We ran r2SCAN+rVV10 on KIn2PTe2 [P-4m2] (temperature: 300) and found that its lattice thermal conductivity in its best direction at 300 K by the Boltzmann equation in r2SCAN is 2.70 W/(m K), its mean lattice thermal conductivity with one isotope of each element at 300 K by the Boltzmann equation in r2SCAN is 2.18 W/(m K), its share of the heat-carrying phonons' scattering that is by four-phonon collisions at 300 K by the Boltzmann equation in r2SCAN is 15.8 %, its free path beyond which half of the heat is carried at 300 K by the Boltzmann equation in r2SCAN is 15.3 nm, its lattice thermal conductivity along a at 300 K by the Boltzmann equation in r2SCAN is 2.70 W/(m K) and its lattice thermal conductivity along b at 300 K by the Boltzmann equation in r2SCAN is 2.70 W/(m K).